Calculated properties

According to hybrid DFT (HSE06), PtCu3 (Pm-3m) has a density of states within about 0.2 eV of the Fermi energy of 0.287 states/eV per atom and an average Fermi velocity of 8.272 10⁵ m/s.

At the MS0 level, Nb2AuB2 (Cmmm) shows a density of states within about 0.2 eV of the Fermi energy of 0.332 states/eV per atom.

According to HSE12, PtAu5 (C2/m) has a density of states within about 0.2 eV of the Fermi energy of 0.232 states/eV per atom.

According to DFT (r2SCAN), W2Ru2CN (Imm2) has a density of states within about 0.2 eV of the Fermi energy of 0.605 states/eV per atom, a directionally averaged bare plasma frequency of 3.477 eV and a direction-averaged ρλ of 14.65 10⁻¹⁶ Ω m².

According to DFT (r2SCAN), HfCuSi2 (P4/nmm) has a density of states within about 0.2 eV of the Fermi energy of 0.374 states/eV per atom.

According to AM05, BaYZn2Ge2 (P-3m1) has a density of states within about 0.2 eV of the Fermi energy of 0.621 states/eV per atom.

At the hybrid DFT (HSE06) level, InGa3P2Sb2 (P3m1) (biaxially strained by +1.5% in the (0001) plane) shows a density of states within about 0.2 eV of the Fermi energy of 0.022 states/eV per atom, a strain energy per atom of 5.091 meV atom⁻¹ and a mean in-plane stress (negative in compression) of 2.043 GPa.

At the WC level, LaPtSiN (P4/nmm) shows a density of states within about 0.2 eV of the Fermi energy of 0.405 states/eV per atom.

At the BEEF-vdW level, InGa (P2_1/m) shows a density of states within about 0.2 eV of the Fermi energy of 0.467 states/eV per atom and an average Fermi velocity of 10.34 10⁵ m/s.

According to DFT (LDA), MoNi6Al (P4/mmm) has a density of states within about 0.2 eV of the Fermi energy of 0.804 states/eV per atom.

According to DFT (LDA), NbTaV (Imma) has a density of states within about 0.2 eV of the Fermi energy of 1.300 states/eV per atom.

According to HSE12s, SrPdAg4 (P-6m2) (on the lattice of SrPdCu4) has a density of states within about 0.2 eV of the Fermi energy of 0.245 states/eV per atom.

At the DFT (PBEsol) level, WRu2Pd (P4/mmm) shows a density of states within about 0.2 eV of the Fermi energy of 0.531 states/eV per atom, an average Fermi velocity of 5.235 10⁵ m/s, a polycrystalline shear modulus in the Voigt-Reuss-Hill approximation of 181.0 GPa, a VRH-averaged elastic modulus E of 456.1 GPa, a C11 of 505.2 GPa and a C12 of 192.7 GPa.

According to hybrid DFT (HSE06), rhombohedral nickel carbide (biaxially strained by +1.2% in the (0001) plane) has a density of states within about 0.2 eV of the Fermi energy of 0.356 states/eV per atom, a strain energy per atom of 2.192 meV atom⁻¹ and a mean in-plane stress (negative in compression) of 3.157 GPa.

According to MS-B86bl, CaGaN (P4/nmm) has a density of states within about 0.2 eV of the Fermi energy of 0.146 states/eV per atom.

At the DFT (r2SCAN) level, In2NSb (R3m) (remark: doubtful) shows a density of states within about 0.2 eV of the Fermi energy of 0.343 states/eV per atom, an average Fermi velocity of 4.302 10⁵ m/s, a Drude plasma frequency for light polarized along c of 2.320 eV and an out-of-plane (c-axis) ρλ product of 46.22 10⁻¹⁶ Ω m².

At the r2SCAN+SOC level, Ir2PdGa3 (P4/mmm) shows a density of states within about 0.2 eV of the Fermi energy of 0.227 states/eV per atom.

According to TM, AlInS2 (R-3m) has a density of states within about 0.2 eV of the Fermi energy of 0.098 states/eV per atom.

At the DFT (PBEsol) level, Al2HfZn3 (P4/mmm) shows a density of states within about 0.2 eV of the Fermi energy of 0.410 states/eV per atom, a directionally averaged bare plasma frequency of 6.252 eV, a basal-plane Drude plasma energy ħω_p of 7.377 eV, a Drude plasma frequency for light polarized along c of 2.904 eV, a direction-averaged ρλ of 11.34 10⁻¹⁶ Ω m² and a basal-plane resistivity scaling figure of merit (ρ_0λ) of 8.490 10⁻¹⁶ Ω m².

At the WC level, LiCu2Si (Fm-3m) (P = 10 GPa) shows a density of states within about 0.2 eV of the Fermi energy of 0.209 states/eV per atom and an average Fermi velocity of 11.02 10⁵ m/s.

According to DFT (PBEsol), Lu2Pt2Al (Immm) has a density of states within about 0.2 eV of the Fermi energy of 0.624 states/eV per atom, a polycrystalline shear modulus in the Voigt-Reuss-Hill approximation of 47.20 GPa, a VRH-averaged elastic modulus E of 126.5 GPa, a ν_VRH of 0.340, a longitudinal wave velocity of the polycrystalline aggregate of 3.853 km s⁻¹ and a polycrystalline shear wave velocity of 1.896 km s⁻¹.

At the rMS-RPBEl level, Ru2AuAl3 (P4/mmm) shows a density of states within about 0.2 eV of the Fermi energy of 0.219 states/eV per atom.

According to LAK, MgMoPd6 (P4/mmm) has a density of states within about 0.2 eV of the Fermi energy of 0.454 states/eV per atom.

At the hybrid DFT (HSE06) level, W3TiCN3 (P4mm) (with the lattice vectors of Hf3TiCN3) shows a density of states within about 0.2 eV of the Fermi energy of 0.395 states/eV per atom.